Calculations on VZrInAl (P4mm) with PBEsol yield an E$_{form}$ of -0.16 eV/atom. Measurements on GeSe2 (phase not stated) find a formation enthalpy of -93.2 kJ/mol (single crystal, 298.15 K, mean of two discrepant calorimetric methods, uncertainty 12 kJ/mol, fluorine combustion). With r2SCAN+rVV10, we obtain for GeSe2 (P-3m1) an E$_{form}$ of -0.17 eV/atom. With HSEsol, we obtain for orthorhombic calcium gallium oxide Ca$_{2}$Ga$_{2}$O$_{5}$ (Ima2, #46) (-2.4% uniaxial strain along [010]) a computed direct gap E$_{g}$,dir of 3.991 eV and an optical transition energy (median) of 10.85 eV. Calculations on monoclinic C$_{14}$H$_{24}$N$_{2}$NiO$_{15}$P$_{4}$ (C2/c, #15) (+2% biaxial strain in the (001) plane, other dimensions held) with HSE06 yield a computed energy gap of 4.05 eV. With r2SCAN, we obtain for Mn2W7 (P-3m1) an average volume per atom of 15.3 Å^3/atom. Calculations on rhombohedral silver indium tin antimonide Ag$_{2}$In$_{2}$SnSb (R3m, #160) with r2SCAN yield an E$_{form}$ of 0.03 eV/atom. With PBEsol, we obtain for NaInAs (C2/m) an E$_{form}$ of -0.32 eV/atom. Calculations on Hf4Pt4TlInSb2 (I-4) with HSE06 yield a theoretical density of 13.45 g cm⁻³, an average nearest-neighbor distance of 2.725 Å, an a of 6.324 Å, a lattice parameter c of 12.70 Å and a ⟨d⟩ from the Tl site to its 4 NNs of 2.804 Å.